r2SCAN predicts that ZnAu2O4 [I4_1/a, No. 88] has a heat of formation of -0.56 eV atom⁻¹.

PBEsol gives NaCl-type PaP an ω_log of 13.4 meV and a λ × mean-squared phonon energy of 28 meV².

r2SCAN predicts that NbW [Cmmm, No. 65] has a heat of formation of -0.02 eV atom⁻¹.

r2SCAN predicts that zinc-blende ZnSe has a theoretical electronic band gap of 1.87 eV. Measurements on ZnSe (F-43m) find a band gap of 2.82 eV (zincblende, direct).

r²SCAN+rVV10 gives CaAuSb [P6_3/mmc, No. 194] a V_zz(Ca) of 0.31 10²¹ V/m², a calcium quadrupole asymmetry parameter of 0.00, a ⁴³Ca NQR frequency (±5/2 ↔ ±7/2) of 0.07 MHz and a quadrupole coupling constant C_Q of ⁴³Ca of 0.31 MHz.

r²SCAN+rVV10 predicts that LiSi(HF2)F4 [C2/c, No. 15] has a D_calc of 2.39 g/cm³ and an atomisation energy per atom of 4.56 eV atom⁻¹.

r²SCAN+D4 gives AuSbTe [C2/c, No. 15] a D_calc of 8.99 g/cm³ and an E_hull (compound itself excluded from the hull) of -40 meV per atom.

r²SCAN+rVV10 gives ZnNiTe [F-43m, No. 216] a width of the hyperbolic energy window of 0.00 eV, a CIELAB chroma of 5, a L* value of 75, a color coordinate a* of -4, a b* (yellowness/blueness) of -3 and a smallest principal value of ħω_p of 3.21 eV.

r2SCAN gives CaMnAs2 [Imm2, No. 44] a largest atomic magnetic moment of 3.83 μ_B and a saturation magnetization of 0.00 T.

phonons alone in PBEsol, at 300 K gives LaCoGe3 [I4mm, No. 107] an electron mean free path at room temperature of 8.6 nm.

r2SCAN gives Re2TcSi2 [I4/mmm, No. 139] a logarithmic average phonon frequency ω_log in r2SCAN of 20.6 meV, a clean-limit London penetration depth of 40 nm, a clean-limit coherence length (r2SCAN) of 3384 nm and a r2SCAN product λ⟨ω²⟩ of EPC constant and mean square phonon frequency of 230 meV².

r2SCAN predicts that MgZr3Fe8 [P-4m2] has a magnetic moment of 1.19 Bohr magnetons per atom.

r2SCAN gives Ta2VN3 [P-62m, No. 189] a heat of formation of -1.31 eV atom⁻¹.

r2SCAN predicts that Ba2Ni2S [P6_3/mmc, No. 194] has a heat of formation of -0.80 eV atom⁻¹.

PBE gives Ca3NiGa3Ge2 [P-62m] a magnetic moment of 0.00 Bohr magnetons per atom.

r2SCAN gives BaSrTi2N4 [P4mm, No. 99] a heat of formation of -1.55 eV atom⁻¹.